1. Pb2Sn2S3Se(110) (space group #99), film thickness 11.7 Å: DFT-HSE06 theoretical minimum vertical band gap 1.817 eV